optB88-vdW predicts that As1 O4 P1 (#62) has a computed minimum direct energy gap of 4.980 eV.
DFT-PBEsol predicts that beta-Zn2V2O7 (C2/m) has a computed minimum direct energy gap of 2.160 eV.
PBE+D3(BJ) gives a nanosheet of Ge5 P6 Si1 (#8) (1-layer-thick film) a computed minimum direct energy gap of 1.814 eV.
DFT-PBEsol gives a (100)-oriented surface of tantalum vanadium oxide (TaVO5) (#31) (9.4 Å thick) a computed minimum direct energy gap of 1.690 eV.
PBE0@PBE predicts that a nanosheet of As2 Te3 (#12) (N = 3 layers) has a computed minimum direct energy gap of 1.412 eV. As measured, bulk As2 Te3 (C2/m) has a band gap of 1.0 eV (298 K).
HSE06@PBE predicts that InI (Cmcm) has a computed minimum direct energy gap of 1.765 eV.
rSCAN predicts that brookite (TiO2) has a computed minimum direct energy gap of 2.700 eV. When TiO2 (Pbca) is measured, the band gap is 3.23 eV (brookite).
DFT-PBEsol gives the (100) Cl1 P1 Rb4 surface (#31) (10.7 Å thick) (remark: doubtful: the gap is so narrow that the bands may be crossed or inverted) a computed minimum direct energy gap of 0.124 eV.